{"formula": "TiNbSn2As2", "sg": "P4mm", "xc": "SevenNet-0 (machine-learned potential)", "remark": "without LO-TO splitting", "top zone-centre optical mode [1/cm]": 257}
{"formula": "BrF3", "sg": "Cmc21", "xc": "HSE06+D3(BJ)", "remark": "without LO-TO splitting", "top zone-centre optical mode [1/cm]": 688}
{"formula": "Cd5HgSe4Te2", "sg": "P3m1", "case": "uniaxial strain ∥ [11-20]: +1.5%", "xc": "Stillinger-Weber (force field)", "remark": "without LO-TO splitting", "top zone-centre optical mode [1/cm]": 249}
{"formula": "CsScTe2", "sg": "P63/mmc", "xc": "MACE-MPA-0 (machine-learned potential)", "remark": "without LO-TO splitting", "top zone-centre optical mode [1/cm]": 229}
{"formula": "ZnWF6", "sg": "P312", "xc": "PBEsol", "remark": "doubtful: a missing or small moment may come from starting with too little spin, or none; without LO-TO splitting", "top zone-centre optical mode [1/cm]": 595}
{"formula": "AgAsO3", "sg": "R-3", "xc": "PBEsol", "remark": "without LO-TO splitting", "top zone-centre optical mode [1/cm]": 685}
{"formula": "ScGe2BiSe5", "sg": "P3m1", "xc": "rVV10", "remark": "without LO-TO splitting", "top zone-centre optical mode [1/cm]": 255}
{"formula": "TiW3S6Te2", "sg": "P3m1", "xc": "rVV10", "remark": "without LO-TO splitting", "top zone-centre optical mode [1/cm]": 394}
{"formula": "chalcopyrite CuGaTe2", "case": "uniaxial strain ∥ [100]: +1%", "xc": "HISS+SOC", "remark": "without LO-TO splitting", "top zone-centre optical mode [1/cm]": 215}
{"formula": "Cs2RbAsF6", "sg": "Fm-3m", "xc": "HSE06", "remark": "without LO-TO splitting", "top zone-centre optical mode [1/cm]": 479}
{"formula": "Ag8SF6", "sg": "R-3", "xc": "PET-MAD-S 1.6 (machine-learned potential)", "remark": "without LO-TO splitting", "top zone-centre optical mode [1/cm]": 346}
{"formula": "Hf3TiRh2", "sg": "P4mm", "xc": "PBEsol", "remark": "without LO-TO splitting", "top zone-centre optical mode [1/cm]": 264}
{"formula": "CsAuCl6", "sg": "R-3", "xc": "r²SCAN", "remark": "without LO-TO splitting", "top zone-centre optical mode [1/cm]": 327}
{"formula": "Mg2CdZnO4", "sg": "P-4m2", "case": "2 GPa", "xc": "PBEsol", "remark": "without LO-TO splitting", "top zone-centre optical mode [1/cm]": 617}
{"formula": "KGaGeSeS3", "sg": "P1", "xc": "r²SCAN", "remark": "without LO-TO splitting", "top zone-centre optical mode [1/cm]": 384}
{"formula": "IrPdCuGa", "sg": "F-43m", "xc": "HSE06", "remark": "without LO-TO splitting", "top zone-centre optical mode [1/cm]": 216}
{"formula": "TiTaAlN", "sg": "P-6m2", "xc": "PET-MAD-S 1.6 (machine-learned potential)", "remark": "without LO-TO splitting", "top zone-centre optical mode [1/cm]": 520}
{"formula": "TiW2C2", "sg": "Immm", "case": "keeping the TiNb2C2 lattice", "xc": "SevenNet-0 (machine-learned potential)", "remark": "without LO-TO splitting", "top zone-centre optical mode [1/cm]": 590}
{"formula": "Y2ScInN4", "sg": "P4/mmm", "case": "biaxially strained by -1.5% in the (001) plane", "xc": "BEEF-vdW", "remark": "without LO-TO splitting", "top zone-centre optical mode [1/cm]": 475}
{"formula": "Ga2AlP3", "sg": "P3m1", "case": "keeping the Ga2AlAs3 lattice", "xc": "PBEsol", "remark": "without LO-TO splitting", "top zone-centre optical mode [1/cm]": 404}
{"formula": "orthorhombic Cu3Ge", "case": "biaxially strained by +1% in the (010) plane", "xc": "PET-OMAD-S (machine-learned potential)", "remark": "without LO-TO splitting", "top zone-centre optical mode [1/cm]": 220}
{"formula": "Mo2STe3", "sg": "P-3m1", "case": "biaxially strained by -3% in the (0001) plane", "xc": "r²SCAN+rVV10", "remark": "without LO-TO splitting", "top zone-centre optical mode [1/cm]": 415}
{"formula": "Ga4N3Sb", "sg": "P3m1", "case": "keeping the Ga4N3As lattice", "xc": "PBEsol", "remark": "without LO-TO splitting", "top zone-centre optical mode [1/cm]": 657}
{"formula": "Na2Li2SnO4", "sg": "C2/m", "xc": "r²SCAN", "remark": "without LO-TO splitting", "top zone-centre optical mode [1/cm]": 606}